First-principles data

[HSE06] Ca2Au2Al (C2/c), (100) surface, 14.8 Å film: average DOS within approximately ±0.2 eV of the Fermi level = 0.412 states/eV per atom